Computed values

rocksalt zirconium carbide in #225, neutral zirconium-site vacancy ($\mathrm{V_{Zr}}$), 54-atom cell / r2SCAN / density of states within about 0.4 eV of the Fermi energy: 0.220 states/eV per atom
Sb$_4$Se$_3$TeS$_2$ in #6 / PBE+D3(BJ) / avg. distance from Te to its 3 NNs: 2.964 Å / avg. distance from S to its 3 NNs: 2.776 Å
L12 Pt$_3$Fe (111) surface, 6.7 Å film / PET-OMat-S (machine-learned potential) (remark: not the ground state) / surface energy: 1.63 J m-2
anti-Th3P4-type La$_4$Bi$_3$, magnesium at the bismuth position ($\mathrm{Mg_{Bi}}$), 16.7% Mg / PBE / density of states within about 0.4 eV of the Fermi energy: 1.103 states/eV per atom
SnC$_3$Si$_{20}$ in #156 / PBE / mean atomic volume: 18.3 A^3/atom
Cd$_5$SSe$_2$Te$_2$ (11$\bar{2}$0) surface in #160, 4.5 Å film / PBE+D3 / ionisation energy: 5.51 eV
hafnium trisulfide in #11, freestanding sheet, 1 layer / LDA / calculated band gap E$_g$: 0.88 eV [measured: bulk HfS3 (ZrSe3 type, P21/m): optical gap 2.8 eV (optical absorption)]
ordered InTe$_{0.5}$Se$_{0.5}$ in #156, freestanding sheet, 3 layers / r2SCAN+D3(BJ) (remark: doubtful) / E$_{vac}$ − E$_{CBM}$: 4.55 eV
MnFe$_2$Co in #99, titanium at the manganese position ($\mathrm{Ti_{Mn}}$), 25% Ti / PBEsol / density of states within about 0.4 eV of the Fermi energy: 0.829 states/eV per atom / spin polarization near E$_F$: 24.92 % / total spin magnetic moment of the cell: 28.66 Bohr magnetons / highest spin magnetic moment among all atomic sites: 2.583 Bohr magnetons
HfAuGa in #187 / PBE / mean atomic volume: 18.3 A^3/atom
SO$_6$I$_2$ in #15 / PBE+D3(BJ) / lattice constant a: 15.29 Å / b: 4.711 Å / unit-cell parameter c: 9.909 Å / mass per unit volume: 4.275 g/cm³ / mean nearest-neighbour distance: 1.716 Å / interaxial angle β in the conventional cell: 123.7 deg
Ga$_2$PN in #115 / PBE+D3 / mean atomic volume: 16.0 A^3/atom
Ag$_2$NbAsO$_6$ in #155 / RPBE (remark: doubtful: it includes the strain energy of another functional's geometry) / ΔE$_f$: -0.91 eV atom⁻¹
BaPbNb$_2$O$_6$ in #123 / PBEsol / density of states within about 0.4 eV of the Fermi energy: 0.301 states/eV per atom
Sc$_2$TiSiO$_7$ (010) surface in #8, 13.0 Å film / PBEsol / calculated E$_g$^dir: 3.803 eV
ZrO2, (100) film, about 9 Å thick, with Hf for the outermost Zr / LDA / E$_{vac}$ − E$_{CBM}$: 2.38 eV
ordered W$_{0.5}$Mo$_{0.5}$Te$_2$ in #12 / PET-OMAD-S (machine-learned potential) (remark: doubtful: it includes the strain energy of another functional's geometry) / ΔE$_f$: -0.15 eV atom⁻¹
zinc sulphide in #8, phosphorus at the sulfur position ($\mathrm{P_{S}}$) (site 1 of 5), 1 in 15 / PBEsol / lattice constant a: 6.553 Å / b: 3.781 Å / unit-cell parameter c: 15.70 Å / mean distance between the dopant and its 4 nearest neighbours: 2.295 Å / volume change per atom: 0.413 %
Ge$_2$CO$_2$ in #119, neutral antisite germanium on the carbon sublattice ($\mathrm{Ge_{C}}$), under -0.5% of biaxial strain in the (001) plane (on the ordered crystal's own axes), 25-atom cell / PBE+D3(BJ) / average outward movement of the atoms coordinating the defect site: 0.321 Å / maximum atomic displacement in the host lattice: 0.330 Å
TiNb$_2$TaC$_4$ in #10, neutral tantalum-site vacancy ($\mathrm{V_{Ta}}$), 32-atom cell / r2SCAN / average outward movement of the atoms coordinating the defect site: 0.060 Å / maximum atomic displacement in the host lattice: 0.094 Å
antimony triselenide, mercury at the antimony position ($\mathrm{Hg_{Sb}}$) in a sheet, 1 in 14 / PBEsol / substitution energy: 0.59 eV
Mg$_2$Zn$_2$Cd$_2$SSe$_5$ in #156 / PET-OMAD-S (machine-learned potential) / C44: 13.95 GPa / highest Γ-point phonon frequency of the simulation cell: 315.2 1/cm / E$_{mix}$ (ref. Mg$_2$Zn$_4$SSe$_5$ and Mg$_2$Cd$_4$SSe$_5$, both P3m1): 18.12 meV per atom
Sr$_2$HfZrO$_6$ (100) surface in #87, 11.5 Å film / r2SCAN / ionisation energy: 6.22 eV
TiSSe, freestanding sheet / PBE (remark: doubtful) / vacuum work function: 5.34 eV
MnFeNi$_6$ in #225 / PBEsol / ΔE$_f$: -0.09 eV atom⁻¹
C$_2$P$_2$Te, freestanding sheet / PBEsol / lattice constant a: 2.990 Å / b: 5.158 Å / mean nearest-neighbour distance: 1.983 Å / thickness between the outermost atoms: 6.310 Å / avg. distance from P to its 3 NNs: 1.881 Å
La$_5$Pb$_3$ in #193 / PBE / density of states within about 0.4 eV of the Fermi energy: 1.094 states/eV per atom
NbMo5 in Cmmm, (010) surface, 20.0 Å film / PBE (remark: doubtful: it includes the strain energy of another functional's geometry) / surface energy: 2.93 J m-2
2H-tin disulfide in #164 / PBE+D3(BJ) / mean atomic volume: 22.6 A^3/atom
zincblende Sn$_{0.5}$Si$_{0.5}$ / PBE / mixing energy relative to Si and Sn in the Fd$\bar{3}$m structure: 150.5 meV per atom
ordered In$_{0.25}$Al$_{0.75}$As (010) surface in #8, 8.2 Å film / PBEsol / mean nearest-neighbour distance: 2.464 Å / vertical distance between the film's topmost and bottommost nuclei: 6.901 Å / closest atom–atom distance: 2.426 Å
WSSe in #164, freestanding sheet, 2 layers / PBE+D3(BJ) / cleaving energy: 0.62 J m-2